Relaxed structures from a DFT study of Hf on Ga's site in InGaAs2 (P-4m2)

They can include metastable forms and reference structures, such as a clean host or a free molecule. Learned potentials proposed many of the starting structures, and made any amorphous part.

A periodic cell (As128Ga63HfIn64, charge +1), relaxed in HSE06:
256
Lattice="-16.6389 0 11.8529 16.6389 0 11.8529 0 16.6389 -11.8529" pbc="T T T"
As -0.008 14.545 -10.258
As 2.079 16.536 -7.486
As -2.094 16.632 -7.522
In -0.008 12.47 -5.928
In -4.176 16.636 -5.919
In -0.041 16.628 -5.897
In 4.199 16.628 -5.897
As -0.001 6.239 -4.331
As -4.162 10.399 -4.332
As -0.002 10.396 -4.331
As 4.16 10.396 -4.331
As -0.006 14.544 -4.324
As 4.164 14.544 -4.324
As -8.32 14.557 -4.332
As -4.164 14.555 -4.331
As 8.323 14.555 -4.331
Ga -2.083 6.249 -2.968
Ga 2.079 6.249 -2.968
Ga -6.24 10.399 -2.963
Ga -2.083 10.402 -2.965
Ga 2.079 10.403 -2.966
Ga 6.242 10.402 -2.965
Ga -6.243 14.556 -2.962
Ga -2.09 14.557 -2.958
Ga 2.079 14.561 -2.961
Ga 6.248 14.557 -2.958
Ga 10.401 14.556 -2.961
As -2.084 8.323 -1.596
As 2.079 8.324 -1.596
As -6.24 12.478 -1.595
As -2.083 12.479 -1.594
As 2.079 12.481 -1.597
As 6.241 12.479 -1.594
As -10.385 16.634 -1.602
In -4.17 4.167 0.002
In -0.011 4.2 -0.03
In -8.319 8.319 0.001
In -4.163 8.324 -0.001
In -0.004 8.335 -0.007
In 4.162 8.335 -0.007
In 8.321 8.324 -0.001
In -8.318 12.475 -0.001
In -4.162 12.479 0.001
In -0.002 12.486 -0.003
In 4.16 12.486 -0.003
In 8.32 12.48 0.001
In 12.476 12.475 -0.001
In -12.469 16.599 -0.03
In -8.311 16.631 0.002
In 12.469 16.631 0.002
As -4.204 2.08 1.589
As -0.103 2.079 1.559
As 4.261 2.08 1.56
As -8.323 6.24 1.595
As -4.167 6.244 1.595
As 8.325 6.244 1.595
As -0.008 6.253 1.595
As 4.166 6.253 1.595
As -12.479 10.391 1.593
As -8.319 10.398 1.595
As -4.161 10.401 1.595
As -0.002 10.407 1.593
As 4.16 10.407 1.593
As 8.32 10.401 1.595
As 12.478 10.398 1.595
As -12.472 14.545 1.595
As -8.314 14.555 1.595
As -4.158 14.559 1.595
As 0 14.562 1.595
As 4.159 14.562 1.595
As 8.316 14.559 1.595
As 12.472 14.555 1.595
Ga 2.079 6.327 2.941
Ga -14.56 14.472 2.941
Ga -2.168 2.08 2.985
Hf 2.079 2.08 2.964
Ga -6.247 6.241 2.965
Ga 10.405 6.241 2.965
Ga -2.093 6.252 2.963
Ga 6.251 6.252 2.963
Ga -10.399 10.393 2.961
Ga -6.24 10.399 2.963
Ga -2.082 10.406 2.961
Ga 2.079 10.428 2.956
Ga 6.24 10.406 2.961
Ga 10.399 10.399 2.963
Ga -10.388 14.547 2.963
Ga 14.546 14.547 2.963
Ga -6.234 14.558 2.965
Ga -2.079 14.561 2.963
Ga 2.079 14.568 2.962
Ga 6.237 14.561 2.963
Ga 10.392 14.558 2.965
As -6.248 4.161 4.333
As -2.094 4.167 4.331
As 6.253 4.167 4.331
As -10.4 8.317 4.331
As -6.242 8.32 4.331
As -2.085 8.326 4.331
As 6.243 8.326 4.331
As 10.4 8.32 4.331
As 2.079 8.363 4.338
As -14.56 12.436 4.338
As -10.396 12.473 4.331
As -6.239 12.478 4.331
As -2.08 12.482 4.331
As 2.079 12.494 4.333
As 6.239 12.482 4.331
As 10.397 12.478 4.331
As 14.554 12.473 4.331
As -10.386 16.632 4.331
As 2.079 4.263 4.368
In -12.481 4.161 5.926
In -8.327 4.161 5.929
In -4.176 4.163 5.934
In 8.334 4.163 5.933
In 12.485 4.161 5.929
In -12.479 8.318 5.925
In -8.321 8.321 5.925
In -4.165 8.322 5.927
In -0.008 8.329 5.924
In 4.167 8.329 5.924
In 8.323 8.322 5.927
In 12.479 8.321 5.925
In 16.637 8.318 5.925
In -12.472 12.47 5.924
In -8.315 12.477 5.927
In -4.16 12.478 5.925
In -0.002 12.481 5.925
In 4.16 12.481 5.925
In 8.318 12.478 5.925
In 12.474 12.477 5.927
In -8.305 16.636 5.933
In -0.041 4.171 5.956
In 4.199 4.171 5.956
As -12.48 2.08 7.521
As -8.322 2.08 7.523
As -4.165 2.08 7.522
As 0 2.08 7.527
As 4.159 2.08 7.527
As 8.323 2.08 7.522
As 12.481 2.08 7.523
As -12.479 6.239 7.522
As -8.32 6.242 7.52
As -4.164 6.243 7.522
As 8.322 6.243 7.522
As 12.478 6.242 7.52
As -0.006 6.255 7.529
As 4.164 6.255 7.529
As -8.319 10.399 7.521
As -4.161 10.4 7.521
As -0.002 10.403 7.522
As 4.16 10.403 7.522
As 8.32 10.4 7.521
As -4.161 14.557 7.52
As -0.001 14.559 7.522
As 4.16 14.559 7.522
Ga -10.402 2.08 8.887
Ga -6.244 2.08 8.892
Ga -2.09 2.08 8.895
Ga 2.079 2.08 8.899
Ga 6.248 2.08 8.894
Ga 10.402 2.08 8.892
Ga -10.398 6.249 8.885
Ga -6.243 6.242 8.891
Ga -2.09 6.242 8.895
Ga 2.079 6.238 8.892
Ga 6.248 6.242 8.894
Ga 10.401 6.242 8.891
Ga -6.24 10.399 8.89
Ga -2.083 10.397 8.888
Ga 2.079 10.396 8.887
Ga 6.241 10.397 8.888
Ga -2.083 14.55 8.885
Ga 2.079 14.55 8.885
Ga 6.241 14.55 8.885
As -6.237 -0.001 10.257
As -2.08 -0.001 10.257
As 2.079 0 10.258
As 6.239 -0.001 10.257
As 10.395 -0.001 10.257
As -14.56 4.159 10.252
As -10.385 4.165 10.251
As -6.237 4.161 10.257
As -2.08 4.16 10.257
As 2.079 4.16 10.259
As 6.239 4.16 10.257
As 10.395 4.161 10.257
As 14.543 4.165 10.251
As -10.396 8.323 10.257
As -6.24 8.321 10.258
As -2.083 8.32 10.259
As 2.079 8.317 10.256
As 6.241 8.32 10.259
As 10.398 8.321 10.258
As -6.241 12.478 10.258
As -2.084 12.476 10.257
As 2.079 12.475 10.257
As 6.243 12.476 10.257
As -2.096 16.634 10.25
In -12.469 4.2 11.823
In -0.002 8.313 11.85
In 4.16 8.313 11.85
In -0.004 12.464 11.846
In 4.162 12.464 11.846
In -0.012 16.598 11.823
In -4.159 -0.001 11.854
In -0.002 0.001 11.853
In 4.16 0.001 11.854
In 8.317 -0.001 11.854
In -8.311 4.167 11.855
In -4.159 4.161 11.854
In -0.002 4.159 11.854
In 4.16 4.159 11.854
In 8.317 4.161 11.854
In -4.162 8.319 11.854
As -8.277 2.08 13.441
As -4.146 2.08 13.446
As 0.003 2.08 13.447
As 4.156 2.08 13.447
As 8.304 2.08 13.446
As -4.158 6.24 13.448
As 0 6.237 13.448
As 4.159 6.237 13.448
As -0.002 10.391 13.446
Ga -10.313 2.08 14.839
Ga -6.211 2.08 14.824
Ga -2.072 2.08 14.818
Ga 2.079 2.08 14.816
Ga 6.23 2.08 14.818
Ga 10.37 2.08 14.824
Ga -2.079 6.238 14.816
Ga 2.079 6.231 14.814
Ga 6.237 6.238 14.816
Ga -2.082 10.393 14.814
Ga 2.079 10.37 14.809
As -6.232 -0.001 16.186
As -2.078 0 16.185
As 2.079 0.004 16.185
As 6.236 0 16.185
As 10.391 -0.001 16.186
As -6.232 4.161 16.186
As -2.078 4.159 16.184
As 2.079 4.156 16.185
As 6.236 4.159 16.185
As -2.081 8.317 16.184
As 2.079 8.305 16.186
In -4.154 -0.001 17.782
In 0 -0.001 17.779
In 4.158 -0.001 17.779
In 8.312 -0.001 17.782
In 0 4.161 17.778
As -0.001 2.08 19.374
Ga -2.079 2.08 20.74
Ga 2.079 2.08 20.733
As 2.079 0 22.105

A periodic cell (As128Ga63HfIn64, charge +1), relaxed in DD-r2SCAN (8% exact exchange):
256
Lattice="-16.578 0 11.8196 16.578 0 11.8196 0 16.578 -11.8196" pbc="T T T"
As -0.007 14.492 -10.224
As 2.072 16.476 -7.467
As -2.086 16.571 -7.504
In -0.008 12.424 -5.911
In -4.16 16.575 -5.903
In -0.041 16.566 -5.879
In 4.184 16.566 -5.879
As -0.001 6.216 -4.315
As -4.146 10.36 -4.315
As -0.002 10.357 -4.314
As 4.145 10.357 -4.314
As -8.289 14.503 -4.316
As -4.148 14.502 -4.314
As -0.006 14.49 -4.307
As 4.149 14.49 -4.307
As 8.292 14.502 -4.314
Ga -2.075 6.226 -2.96
Ga 2.072 6.225 -2.959
Ga -6.217 10.361 -2.955
Ga -2.075 10.363 -2.956
Ga 2.072 10.364 -2.957
Ga 6.219 10.363 -2.956
Ga -6.22 14.503 -2.953
Ga 2.072 14.507 -2.951
Ga 10.363 14.503 -2.953
Ga -2.082 14.503 -2.949
Ga 6.226 14.503 -2.949
As -2.076 8.292 -1.595
As 2.072 8.293 -1.594
As -6.217 12.432 -1.594
As -2.075 12.433 -1.593
As 2.072 12.435 -1.595
As 6.219 12.433 -1.593
As -10.346 16.573 -1.602
In -4.155 4.152 0.002
In -0.013 4.185 -0.03
In -8.288 8.289 0.002
In -4.147 8.293 0
In -0.003 8.304 -0.007
In 4.147 8.304 -0.007
In 8.291 8.293 0
In -8.287 12.429 0
In -4.146 12.434 0.002
In -0.002 12.44 -0.002
In 4.145 12.44 -0.002
In 8.29 12.434 0.002
In 12.43 12.429 0
In -12.422 16.538 -0.03
In -8.28 16.57 0.002
In 12.423 16.57 0.002
As -4.189 2.072 1.588
As -0.103 2.072 1.558
As 4.246 2.072 1.558
As -8.292 6.217 1.595
As -4.151 6.221 1.595
As -0.007 6.23 1.595
As 4.151 6.23 1.595
As 8.294 6.221 1.595
As -12.433 10.353 1.593
As -8.289 10.36 1.595
As -4.146 10.362 1.595
As -0.002 10.369 1.593
As 4.145 10.369 1.593
As 8.289 10.363 1.595
As 12.432 10.36 1.595
As -12.427 14.492 1.595
As -8.284 14.501 1.595
As -4.142 14.505 1.595
As 0 14.508 1.594
As 4.144 14.508 1.594
As 8.286 14.506 1.595
As 12.427 14.502 1.595
Ga 2.072 6.304 2.935
Ga 2.072 10.391 2.948
Ga -14.506 14.419 2.935
Ga -2.16 2.072 2.975
Hf 2.072 2.072 2.955
Ga -6.223 6.218 2.957
Ga -2.084 6.228 2.955
Ga 6.228 6.228 2.955
Ga 10.367 6.218 2.957
Ga -10.36 10.355 2.953
Ga -6.217 10.361 2.955
Ga -2.074 10.367 2.953
Ga 6.218 10.367 2.953
Ga 10.361 10.361 2.955
Ga -10.35 14.494 2.955
Ga -6.211 14.504 2.957
Ga -2.071 14.507 2.955
Ga 2.072 14.514 2.954
Ga 6.215 14.507 2.955
Ga 10.354 14.504 2.957
Ga 14.494 14.494 2.955
As -6.225 4.146 4.317
As -2.086 4.151 4.315
As 6.23 4.151 4.315
As -10.362 8.286 4.316
As -6.219 8.29 4.315
As -2.077 8.295 4.315
As 2.072 8.333 4.322
As 6.22 8.295 4.315
As 10.362 8.29 4.315
As -14.506 12.389 4.322
As -10.357 12.427 4.315
As -6.216 12.433 4.315
As -2.073 12.436 4.316
As 2.072 12.448 4.318
As 6.216 12.436 4.316
As 10.359 12.433 4.315
As 14.501 12.428 4.315
As -10.348 16.571 4.315
As 2.072 4.247 4.353
In -12.435 4.146 5.909
In -8.296 4.146 5.913
In -4.16 4.147 5.917
In 8.303 4.147 5.917
In 12.44 4.146 5.913
In -0.041 4.157 5.941
In 4.184 4.157 5.94
In -12.433 8.287 5.909
In -8.29 8.29 5.909
In -4.149 8.291 5.911
In -0.008 8.298 5.908
In 4.151 8.299 5.908
In 8.293 8.291 5.911
In 12.433 8.29 5.909
In 16.576 8.287 5.909
In -12.426 12.424 5.908
In -8.285 12.431 5.911
In -4.145 12.432 5.909
In -0.002 12.435 5.909
In 4.145 12.435 5.909
In 8.288 12.432 5.909
In 12.428 12.431 5.911
In -8.274 16.575 5.917
As -12.434 2.072 7.504
As -8.291 2.072 7.506
As -4.149 2.072 7.505
As 0 2.072 7.51
As 4.143 2.072 7.51
As 8.292 2.072 7.505
As 12.435 2.072 7.505
As -12.433 6.216 7.505
As -8.289 6.219 7.503
As -4.148 6.22 7.505
As -0.006 6.233 7.512
As 4.149 6.233 7.512
As 8.292 6.22 7.505
As 12.432 6.219 7.503
As -8.288 10.36 7.504
As -4.146 10.362 7.504
As -0.002 10.365 7.506
As 4.145 10.365 7.506
As 8.29 10.362 7.504
As -4.146 14.503 7.503
As -0.001 14.506 7.505
As 4.145 14.506 7.505
Ga -10.363 2.072 8.862
Ga -6.221 2.072 8.868
Ga -2.081 2.072 8.87
Ga 2.072 2.072 8.874
Ga 6.225 2.072 8.87
Ga 10.364 2.072 8.868
Ga -10.359 6.226 8.86
Ga -6.22 6.219 8.867
Ga -2.082 6.219 8.87
Ga 2.072 6.215 8.868
Ga 6.226 6.219 8.87
Ga 10.363 6.219 8.867
Ga -6.217 10.361 8.865
Ga -2.075 10.359 8.863
Ga 2.072 10.358 8.862
Ga 6.219 10.359 8.863
Ga -2.075 14.496 8.86
Ga 2.072 14.497 8.86
Ga 6.219 14.496 8.86
As -6.213 -0.001 10.224
As -2.072 -0.001 10.225
As 2.072 0 10.226
As 6.216 -0.001 10.225
As 10.357 -0.001 10.224
As -14.506 4.144 10.22
As -10.346 4.149 10.218
As -6.213 4.146 10.225
As -2.072 4.145 10.225
As 2.072 4.145 10.226
As 6.216 4.145 10.225
As 10.357 4.146 10.224
As 14.489 4.149 10.218
As -10.358 8.292 10.225
As -6.217 8.29 10.226
As -2.075 8.29 10.227
As 2.072 8.287 10.225
As 6.219 8.29 10.227
As 10.36 8.29 10.226
As -6.218 12.432 10.226
As -2.076 12.43 10.225
As 2.072 12.43 10.225
As 6.22 12.43 10.225
As -2.089 16.573 10.218
In -4.143 -0.001 11.821
In -0.002 0.001 11.821
In 4.145 0.001 11.821
In 8.287 -0.001 11.821
In -4.143 4.146 11.821
In -0.002 4.144 11.821
In 4.145 4.144 11.821
In 8.287 4.146 11.821
In -12.422 4.185 11.79
In -8.28 4.152 11.822
In -4.146 8.289 11.821
In -0.002 8.282 11.817
In 4.145 8.282 11.817
In -0.003 12.418 11.813
In 4.147 12.418 11.813
In -0.013 16.538 11.79
As -8.245 2.072 13.408
As -4.13 2.072 13.412
As 0.003 2.072 13.413
As 4.14 2.072 13.413
As 8.274 2.072 13.412
As -4.142 6.217 13.414
As 0 6.214 13.414
As 4.144 6.214 13.414
As -0.002 10.353 13.413
Ga -10.275 2.072 14.795
Ga -6.188 2.072 14.782
Ga -2.064 2.072 14.776
Ga 2.072 2.072 14.775
Ga 6.207 2.072 14.776
Ga 10.331 2.072 14.782
Ga -2.071 6.215 14.775
Ga 2.072 6.208 14.773
Ga 6.215 6.215 14.775
Ga 2.072 10.332 14.767
Ga -2.074 10.355 14.773
As -6.209 -0.001 16.137
As -2.07 0 16.136
As 2.072 0.004 16.136
As 6.214 0 16.136
As 10.353 -0.001 16.137
As -6.209 4.146 16.137
As -2.07 4.144 16.136
As 2.072 4.141 16.136
As 6.214 4.144 16.136
As -2.073 8.286 16.135
As 2.072 8.274 16.137
In -4.138 -0.001 17.732
In 0 -0.001 17.729
In 4.143 -0.001 17.729
In 8.282 -0.001 17.732
In 0 4.146 17.729
As -0.001 2.072 19.323
Ga -2.071 2.072 20.681
Ga 2.072 2.072 20.675
As 2.072 0 22.04

A periodic cell (As128Ga63HfIn64, charge +1), relaxed in r2SCAN:
256
Lattice="-16.6121 0 11.8449 16.6121 0 11.8449 0 16.6121 -11.8449" pbc="T T T"
As -0.007 14.522 -10.245
As 2.076 16.513 -7.486
As -2.09 16.605 -7.521
In -0.008 12.449 -5.924
In -4.168 16.609 -5.915
In -0.04 16.6 -5.893
In 4.192 16.6 -5.893
As -0.001 6.229 -4.323
As -4.155 10.382 -4.324
As -0.002 10.379 -4.322
As 4.154 10.379 -4.322
As -8.306 14.533 -4.325
As -4.157 14.532 -4.323
As -0.005 14.52 -4.316
As 4.158 14.519 -4.316
As 8.309 14.532 -4.323
Ga -2.079 6.239 -2.966
Ga 2.076 6.238 -2.965
Ga -6.23 10.383 -2.961
Ga -2.079 10.385 -2.963
Ga 2.076 10.386 -2.964
Ga 6.232 10.385 -2.963
Ga -6.232 14.533 -2.959
Ga -2.086 14.533 -2.956
Ga 2.076 14.537 -2.958
Ga 6.238 14.533 -2.956
Ga 10.385 14.533 -2.959
As -2.081 8.31 -1.599
As 2.076 8.31 -1.599
As -6.229 12.458 -1.598
As -2.079 12.459 -1.597
As 2.076 12.461 -1.6
As 6.231 12.459 -1.597
As -10.367 16.607 -1.606
In -4.163 4.16 0.002
In -0.013 4.192 -0.029
In -8.305 8.306 0.001
In -4.156 8.31 0
In -0.003 8.321 -0.007
In 4.155 8.321 -0.006
In 8.308 8.31 0
In -8.304 12.454 0
In -4.155 12.459 0.001
In -0.002 12.466 -0.003
In 4.154 12.466 -0.003
In 8.307 12.459 0.001
In 12.456 12.455 0
In -12.448 16.573 -0.029
In -8.297 16.605 0.002
In 12.449 16.605 0.002
As -4.198 2.076 1.592
As -0.1 2.076 1.564
As 4.252 2.076 1.565
As -8.309 6.229 1.599
As -4.159 6.234 1.599
As -0.007 6.243 1.6
As 4.159 6.243 1.6
As 8.312 6.234 1.6
As -12.458 10.374 1.597
As -8.306 10.381 1.6
As -4.154 10.384 1.599
As -0.002 10.391 1.597
As 4.154 10.391 1.597
As 8.306 10.384 1.599
As 12.458 10.381 1.6
As -12.453 14.522 1.6
As -8.3 14.531 1.599
As -4.151 14.535 1.599
As 0 14.538 1.599
As 4.152 14.538 1.599
As 8.303 14.535 1.599
As 12.453 14.531 1.599
Ga 2.076 6.316 2.942
Ga -14.536 14.449 2.942
Ga -2.163 2.076 2.981
Hf 2.076 2.077 2.962
Ga -6.236 6.231 2.964
Ga -2.089 6.241 2.962
Ga 6.241 6.241 2.962
Ga 10.388 6.231 2.964
Ga -10.382 10.376 2.959
Ga -6.23 10.382 2.962
Ga -2.078 10.389 2.959
Ga 2.076 10.412 2.954
Ga 6.23 10.389 2.959
Ga 10.382 10.383 2.962
Ga -10.371 14.524 2.962
Ga -6.224 14.534 2.964
Ga -2.075 14.537 2.961
Ga 2.076 14.544 2.96
Ga 6.227 14.537 2.961
Ga 10.376 14.534 2.964
Ga 14.523 14.524 2.962
As -6.238 4.154 4.326
As -2.09 4.16 4.323
As 6.242 4.16 4.324
As -10.383 8.303 4.324
As -6.231 8.307 4.324
As -2.081 8.312 4.324
As 6.233 8.312 4.324
As 10.384 8.307 4.324
As 2.076 8.35 4.331
As -14.536 12.415 4.331
As -10.379 12.453 4.324
As -6.228 12.458 4.324
As -2.077 12.461 4.324
As 2.076 12.474 4.326
As 6.229 12.462 4.324
As 10.381 12.458 4.324
As 14.531 12.453 4.324
As -10.37 16.605 4.323
As 2.076 4.253 4.359
In -12.46 4.154 5.922
In -8.313 4.154 5.926
In -4.168 4.156 5.93
In 8.32 4.156 5.929
In 12.465 4.154 5.926
In -12.458 8.304 5.922
In -8.307 8.307 5.922
In -4.158 8.308 5.923
In -0.008 8.316 5.921
In 4.16 8.316 5.921
In 8.31 8.309 5.923
In 12.459 8.307 5.921
In 16.611 8.304 5.922
In -12.452 12.449 5.921
In -8.302 12.456 5.923
In -4.153 12.457 5.922
In -0.002 12.461 5.922
In 4.154 12.461 5.922
In 8.305 12.458 5.922
In 12.454 12.456 5.923
In -8.292 16.609 5.929
In -0.04 4.165 5.952
In 4.192 4.165 5.952
As -12.459 2.076 7.521
As -8.308 2.076 7.523
As -4.157 2.076 7.522
As 0 2.076 7.526
As 4.152 2.076 7.526
As 8.31 2.076 7.522
As 12.46 2.076 7.523
As -12.459 6.229 7.522
As -8.306 6.232 7.52
As -4.157 6.233 7.522
As -0.006 6.246 7.529
As 4.158 6.246 7.529
As 8.309 6.233 7.522
As 12.458 6.232 7.52
As -8.305 10.382 7.521
As -4.155 10.383 7.521
As -0.002 10.386 7.523
As 4.154 10.386 7.523
As 8.307 10.383 7.521
As -4.154 14.533 7.52
As -0.001 14.536 7.522
As 4.153 14.536 7.522
Ga -10.385 2.076 8.881
Ga -6.233 2.076 8.887
Ga -2.085 2.076 8.888
Ga 2.076 2.076 8.893
Ga 6.237 2.076 8.888
Ga 10.386 2.076 8.886
Ga -10.381 6.239 8.879
Ga -6.232 6.232 8.886
Ga -2.086 6.232 8.889
Ga 2.076 6.228 8.887
Ga 6.239 6.232 8.889
Ga 10.385 6.232 8.886
Ga -6.23 10.382 8.884
Ga -2.079 10.38 8.882
Ga 2.076 10.379 8.881
Ga 6.232 10.38 8.882
Ga -2.079 14.526 8.879
Ga 2.076 14.527 8.88
Ga 6.231 14.526 8.879
As -6.226 -0.001 10.245
As -2.077 -0.001 10.246
As 2.076 0 10.247
As 6.229 -0.001 10.246
As 10.378 -0.001 10.245
As -14.536 4.152 10.242
As -10.367 4.158 10.239
As -6.226 4.154 10.245
As -2.077 4.153 10.246
As 2.076 4.153 10.247
As 6.229 4.153 10.246
As 10.378 4.154 10.245
As 14.519 4.158 10.239
As -10.379 8.31 10.246
As -6.229 8.307 10.247
As -2.079 8.306 10.248
As 2.076 8.304 10.245
As 6.232 8.306 10.248
As 10.382 8.307 10.247
As -6.231 12.458 10.247
As -2.081 12.455 10.246
As 2.076 12.455 10.246
As 6.233 12.455 10.246
As -2.093 16.607 10.239
In -4.152 -0.001 11.846
In -0.002 0.001 11.846
In 4.154 0.001 11.846
In 8.304 -0.001 11.846
In -12.448 4.192 11.816
In -8.297 4.16 11.847
In -4.152 4.154 11.846
In -0.002 4.152 11.846
In 4.154 4.152 11.846
In 8.304 4.154 11.846
In -4.155 8.306 11.846
In -0.002 8.299 11.842
In 4.154 8.299 11.842
In -0.003 12.444 11.838
In 4.155 12.444 11.838
In -0.013 16.573 11.816
As -8.262 2.076 13.437
As -4.139 2.076 13.442
As 0.003 2.076 13.443
As 4.149 2.076 13.443
As 8.291 2.076 13.442
As -4.151 6.229 13.444
As 0 6.227 13.444
As 4.152 6.227 13.444
As -0.002 10.374 13.442
Ga -10.297 2.076 14.826
Ga -6.201 2.076 14.814
Ga -2.068 2.076 14.808
Ga 2.076 2.076 14.806
Ga 6.22 2.076 14.808
Ga 10.353 2.076 14.814
Ga -2.075 6.228 14.806
Ga 2.076 6.221 14.805
Ga 6.228 6.228 14.806
Ga -2.078 10.376 14.804
Ga 2.076 10.353 14.799
As -6.222 -0.001 16.171
As -2.074 0 16.169
As 2.076 0.004 16.17
As 6.227 0 16.169
As 10.374 -0.001 16.171
As 2.076 4.149 16.17
As -6.222 4.154 16.171
As -2.074 4.152 16.169
As 6.227 4.152 16.169
As -2.077 8.303 16.169
As 2.076 8.291 16.171
In -4.147 -0.001 17.77
In 0 -0.001 17.767
In 4.152 -0.001 17.767
In 8.299 -0.001 17.771
In 0 4.154 17.767
As -0.001 2.076 19.365
Ga -2.075 2.076 20.726
Ga 2.076 2.076 20.72
As 2.076 0.001 22.086
